Computed values

bare β-Si3N4(0001), surface Si atom (bonded to 3 N, and to O of the adsorbate; 0.2 Å below the adsorbate-free surface's top heavy atom; one of 2 alike) beside reacted H2O2 (split into 2 × OH (on Si)), coverage 0.67 per nm² by PBEsol ΔSCF on r2SCAN+rVV10 geometries (remark: its lab check passed, but had no case like this; the surface is metastable, as it has a lower form; other products may be lower) => core-level Si 2p3/2 binding energy (from the vacuum level of the adsorbate-free surface, calibrated to one measured line) 106.22 eV, core-level Si 2p3/2 binding-energy shift (relative to the substrate's own line) -0.51 eV